DFT results

crystal & space group & system & theory & result \\
\hline
Cd2 O4 V1 & Fmmm & using the Cd2MnO4 cell parameters & PBEsol & mean NN distance 1.958 Å; average V-site bond length (6 nearest neighbors) 1.866 Å \\
Ag2YPS4 & C2/m & on the lattice of Ag2BiPS4 & PBEsol & mean NN distance 2.582 Å; average Y-site bond length (6 nearest neighbors) 2.717 Å \\
As1 C1 N4 Ta6 & Pm & +3% axial strain along [100] at fixed cross-section & PBE & mean NN distance 2.145 Å; minimum first-shell coordination distance d_min of Ta 2.042 Å; maximum first-shell bond length around tantalum 2.518 Å \\
Ge1 Si3 & C2 & ε_biax = -4.5% in the (001) plane, all other strains zero & PBEsol & mean NN distance 2.289 Å; minimum first-shell coordination distance d_min of Ge 2.312 Å; maximum first-shell bond length around germanium 2.404 Å \\